First-principles data

* MoCl₅(ads) on clean Ti(0001), molecularly adsorbed at 0.84 per nm²: vdW-DF2 (remark: at best metastable, as a reacted form is lower in r2SCAN+rVV10) shortest adsorbate–surface Mo–Ti distance 2.61 Å